* monoclinic HfO2 (P21/c), interstitial Fe, charge +1, spin 3/2, about Ci symmetry, nucleus: O with 1 Fe at 2.01 Å and 3 Hf at 2.09 to 2.18 Å, 2.01 Å from the atom with the most spin, mean of 2 alike: r²SCAN on HSE06 geometries Voronoi spin population of the atom 0.052 electrons
* zircon-type HfSiO4, substitutional P on the Si site (P_Si), charge 0, spin 1/2, about C2 symmetry, nucleus: Hf with 8 O at 2.11 to 2.28 Å, 3.72 Å from the atom with the most spin, mean of 2 alike: r²SCAN on HSE06 geometries (remark: this charge is never the stable one) Voronoi spin population of the atom 0.006 electrons
* diamond cubic Si (Fd-3m), Pt on Si's site next to interstitial C, charge -1, spin 1/2, about Cs symmetry, nucleus: Si with 4 Si at 2.34 to 2.36 Å, 3.24 Å from the atom with the most spin, mean of 2 alike: PBEsol on HSE06 geometries (remark: another electronic state than HSE06's) Voronoi spin population of the atom 0.004 electrons
* anatase (TiO2), substitutional Y on the Ti site (Y_Ti), charge +1, spin 1, about D2d symmetry, nucleus: Y with 6 O at 2.14 to 2.33 Å, part of the defect, 2.33 Å from the atom with the most spin: HSE (remark: a lower, rearranged state exists) Voronoi spin population of the atom -0.003 electrons, s-orbital spin population in the atom's PAW sphere -0.002 electrons, p-projected spin magnetization within the atom's PAW sphere -0.004 electrons, Nd↑ − Nd↓ in the atom's PAW sphere -0.007 electrons, f-orbital spin population in the atom's PAW sphere 0.001 electrons
* 4H-SiC (P63mc), F on C's site next to a vacancy of Si, 4H polytype, charge -2, spin 1/2, on the hexagonal site of Si and the quasi-cubic site of C, about C1 symmetry, nucleus: C with 4 Si at 1.88 to 1.92 Å, 2.91 Å from the atom with the most spin: r²SCAN on HSE06 geometries Voronoi spin population of the atom 0.036 electrons
* HfZrO4 (Pc, no. 7), substitutional Ge on the Hf site (Ge_Hf), polar orthorhombic phase, Hf and Zr in alternate (001) planes, charge +1, spin 1/2, about C1 symmetry, nucleus: Hf with 7 O at 2.01 to 2.60 Å, 2.6 Å from the atom with the most spin: PBEsol on HSE06 geometries Voronoi spin population of the atom -0.003 electrons
* β-Si3N4, vacancy–Si complex (V_N–Si_N), charge -3, spin 1/2, on the N site with 3 Si at a mean 1.74 Å and the N site with 3 Si at a mean 1.74 Å, about C1 symmetry, nucleus: Si with 3 Si at 2.18 to 2.20 Å, part of the defect, 3.39 Å from the atom with the most spin: DD-PBE0 on HSE06 geometries Voronoi spin population of the atom 0.042 electrons
* baddeleyite (ZrO2), substitutional Cu on the Zr site (Cu_Zr), charge +1, spin 1, about C1 symmetry, nucleus: Zr with 7 O at 2.04 to 2.36 Å, 2.36 Å from the atom with the most spin: r²SCAN on HSE06 geometries (remark: a lower, rearranged state exists) Voronoi spin population of the atom -0.018 electrons
* α-quartz SiO2 (P3_221, no. 154), Sn–C complex (Sn_Si–C_Si), charge +1, spin 1/2, about C1 symmetry, nucleus: Sn with 4 O at 1.88 to 1.99 Å, part of the defect, 3.41 Å from the atom with the most spin: HSE Voronoi spin population of the atom 0.000 electrons
* InGaZnO4 (P2/m, no. 10), vacancy–Sn complex (V_Zn–Sn_Ga), Ga and Zn ordered in rows, charge 0, spin 1/2, about C1 symmetry, nucleus: Sn with 5 O at 1.95 to 2.05 Å, part of the defect, 4.84 Å from the atom with the most spin: HSE (remark: this charge is never the stable one) Voronoi spin population of the atom 0.000 electrons
* zinc-blende SiGe (F-43m), vacancy of Ge next to a vacancy of Si, an ordered alloy, charge +1, spin 1/2, about Cs symmetry, nucleus: Si with 4 Ge at 2.39 to 2.42 Å, 3.94 Å from the atom with the most spin, mean of 2 alike: DD-PBE0 on HSE06 geometries Voronoi spin population of the atom 0.024 electrons
* Ge-I, substitutional N atom (N_Ge), at the measured lattice, charge 0, spin 1/2, about C3v symmetry, nucleus: Ge with 1 N at 2.10 Å and 3 Ge at 2.50 Å, 3.44 Å from the atom with the most spin: HSE (remark: probably depends on the cell's size; sensitive to the k-mesh) Voronoi spin population of the atom 0.059 electrons, s-orbital spin population in the atom's PAW sphere 0.002 electrons, p-projected spin magnetization within the atom's PAW sphere 0.025 electrons, Nd↑ − Nd↓ in the atom's PAW sphere 0.001 electrons
* wurtzite AlN (P6_3mc, no. 186), substitutional B on the Al site (B_Al), charge +1, spin 1/2, about Cs symmetry, nucleus: Al with 4 N at 1.86 to 1.88 Å, 1.88 Å from the atom with the most spin, mean of 2 alike: HSE Voronoi spin population of the atom 0.000 electrons, s-orbital spin population in the atom's PAW sphere -0.003 electrons, p-projected spin magnetization within the atom's PAW sphere -0.005 electrons, Nd↑ − Nd↓ in the atom's PAW sphere 0.004 electrons
* Si2N2O (Cmc2_1, no. 36), substitutional Sn on the Si site (Sn_Si), charge -1, spin 1/2, about C1 symmetry, nucleus: Sn with 1 O at 2.02 Å and 3 N at 2.05 to 2.11 Å, part of the defect and with the most spin: DD-PBE0 on HSE06 geometries (remark: this charge is never the stable one) Voronoi spin population of the atom 0.445 electrons
* zinc-blende GaAs (F-43m, no. 216), N interstitial defect (N_i), charge 0, spin 1/2, about C2v symmetry, nucleus: Ga with 4 As at 2.43 to 2.45 Å, 5.8 Å from the atom with the most spin, mean of 4 alike: r²SCAN on HSE06 geometries Voronoi spin population of the atom 0.009 electrons
* rutile SnO2 (P42/mnm), Fe on Sn's site, charge -1, spin 5/2, about D2h symmetry, nucleus: Fe with 6 O at 2.04 to 2.05 Å, part of the defect and with the most spin: DD-PBE0 on HSE06 geometries Voronoi spin population of the atom 4.338 electrons
* beta-Ga2O3 (C2/m), Cu on Ga's site, charge 0, spin 1, on the Ga site with 6 O at a mean 2.00 Å, about Cs symmetry, nucleus: Cu with 6 O at 1.94 to 2.05 Å, part of the defect and with the most spin: DD-PBE0 on HSE06 geometries Voronoi spin population of the atom 1.107 electrons